- kyanite (Al2SiO5), substitutional Ru on the Al site (site 1 of 4), substitution level 1/8: BLYP total magnetic moment per cell 1 μ_B, maximum local spin moment 0.783 μ_B
- scrutinyite (PbO2), substitutional Zn on the Pb site, substitution level 1/8: CAM-B3LYP (remark: doubtful: the moment doesn't fit the electron count, so bands are partly filled on this k-mesh) total magnetic moment per cell 2.25 μ_B, maximum local spin moment 0.510 μ_B
- W2CrSe4Te2 (P3m1), neutral Te antisite on the W site (site 2 of 2), 36-site supercell: optB88-vdW (remark: doubtful: the moment doesn't fit the electron count, so bands are partly filled on this k-mesh) total magnetic moment per cell 0.843 μ_B, maximum local spin moment 1.962 μ_B
- BeP2 (C2/c), V substituting for P (site 1 of 5), 1 in 16: r²SCAN total magnetic moment per cell 4 μ_B, maximum local spin moment 2.634 μ_B
- TiCl3 (C2/c), neutral vacancy on the Cl sublattice (site 1 of 3), 32-site supercell: r2SCAN+D3(BJ)-ATM total magnetic moment per cell 9 μ_B, maximum local spin moment 1.186 μ_B
- Mg2GeO4 (Fd-3m), Pd substituting for Ge, 1 in 8: GGA-PBEsol total magnetic moment per cell 2 μ_B, maximum local spin moment 0.893 μ_B
- Ba2RuFeO6 (Fm-3m), substitutional F on the O site, substitution level 1/24: GGA-PBEsol (remark: not the ground state; doubtful: the cells may be in different spin or electronic states, so their differences needn't come from the stated change) total magnetic moment per cell 23.74 μ_B
- eulytite (Bi4Si3O12), substitutional Zr on the Bi site, substitution level 1/8: r2SCAN+D3(BJ) total magnetic moment per cell 1 μ_B, maximum local spin moment 0.364 μ_B
- ZrS2I2 (C2/m), neutral I-on-S antisite (site 1 of 2), 30-atom cell: rVV10 total magnetic moment per cell 1 μ_B, maximum local spin moment 0.432 μ_B
- ZrTiPt2Si2 (P-4m2), substitutional Ga on the Si site (site 2 of 2), substitution level 1/8: r²SCAN (remark: doubtful: the moment doesn't fit the electron count, so bands are partly filled on this k-mesh) total magnetic moment per cell 0.793 μ_B, maximum local spin moment 0.220 μ_B
- wolframite-type NiMoO4, substitutional Se on the Ni site, substitution level 1/4: r2SCAN+rVV10 (remark: not the ground state) total magnetic moment per cell 4 μ_B, maximum local spin moment 1.662 μ_B
- K2NaFeF6 (Fm-3m), neutral Na vacancy, 40-atom cell: r²SCAN total magnetic moment per cell 19 μ_B, maximum local spin moment 4.262 μ_B
- La2FeZnO6 (R-3), neutral Fe antisite on the La site, 40-site supercell: r2SCAN+rVV10 total magnetic moment per cell 21 μ_B, maximum local spin moment 4.014 μ_B
- Ruddlesden–Popper Sr3Ti2O7 (I4/mmm), Co substituting for Ti, 1 in 4: GGA-PBEsol total magnetic moment per cell 1 μ_B, maximum local spin moment 0.713 μ_B
- In3Al3P5As (P1), substitutional Si on the In site (site 2 of 3), substitution level 1/6: AM05 (remark: doubtful) total magnetic moment per cell 0.007 μ_B, maximum local spin moment 0.001 μ_B
- KGeCl3 (P21/m), substitutional In on the Ge site, substitution level 1/6: GGA-PBEsol total magnetic moment per cell 1 μ_B, maximum local spin moment 0.233 μ_B
- K5PdO2I (P4/mmm), neutral vacancy on the I sublattice, 36-site supercell: EV93 total magnetic moment per cell 1 μ_B, maximum local spin moment 0.015 μ_B
- Li2O (Fm-3m), Fe substituting for Li, 1 in 32: r2SCAN+rVV10 total magnetic moment per cell 3 μ_B, maximum local spin moment 2.468 μ_B
- LiCu2TaSe4 (P-42m), substitutional W on the Ta site, substitution level 1/4: SCAN total magnetic moment per cell 1 μ_B, maximum local spin moment 0.628 μ_B
- MnCO3 (P2/c), substitutional Ge on the C site, substitution level 1/6: GGA-PBEsol (remark: not the ground state) total magnetic moment per cell 30 μ_B, maximum local spin moment 4.264 μ_B
- TlPbBr3 (Cmcm), substitutional S on the Br site (2-fold site), substitution level 1/18: GGA-PBEsol total magnetic moment per cell 1 μ_B, maximum local spin moment 0.263 μ_B
- MgCd3Se4 (P3m1), neutral vacancy on the Mg sublattice, 32-site supercell: mBEEF total magnetic moment per cell 1.999 μ_B, maximum local spin moment 0.389 μ_B
- RbMnCl3 (Pm-3m), neutral vacancy on the Mn sublattice, 40-site supercell: TASK total magnetic moment per cell 3 μ_B, maximum local spin moment 4.577 μ_B
- 3R-MoS2, substitutional Si on the Mo site, substitution level 1/12: r2SCAN+D3(BJ)-ATM total magnetic moment per cell 2 μ_B, maximum local spin moment 0.254 μ_B
- wolframite-type ScTaO4, substitutional Ag on the Sc site, 12.5% Ag substitution: mBEEF total magnetic moment per cell 2 μ_B, maximum local spin moment 0.807 μ_B
- Cd4S3Te (R3m), substitutional As on the S site (site 2 of 3), substitution level 1/12: GGA-PBEsol (remark: doubtful: the moment doesn't fit the electron count, so bands are partly filled on this k-mesh) total magnetic moment per cell 0.554 μ_B, maximum local spin moment 0.067 μ_B
- BaSi2 (P4332), Re substituting for Si, 1 in 16: mBJ (remark: doubtful: the moment doesn't fit the electron count, so bands are partly filled on this k-mesh) total magnetic moment per cell 0.711 μ_B, maximum local spin moment 0.283 μ_B
- RbCrSnSe4 (Pm), substitutional In on the Sn site, substitution level 1/4: r2SCAN+rVV10 total magnetic moment per cell 11.02 μ_B, maximum local spin moment 3.019 μ_B
- YTaO4 (Pmn21), neutral Y antisite on the Ta site, 24-site supercell: r2SCAN+D3(BJ)-ATM total magnetic moment per cell 2 μ_B, maximum local spin moment 0.572 μ_B
- WMo3Se6Te2 (Imm2), neutral W antisite on the Se site (site 1 of 3), 24-site supercell: PBE0 total magnetic moment per cell 2 μ_B, maximum local spin moment 1.329 μ_B
- B-V2O5 (C2/c), Co substituting for V, 1 in 8: AM05 total magnetic moment per cell 2 μ_B, maximum local spin moment 0.971 μ_B
- SrInP (P3m1), neutral vacancy on the Sr sublattice, 27-site supercell: HSE06 (remark: doubtful) total magnetic moment per cell 0.250 μ_B, maximum local spin moment 0.020 μ_B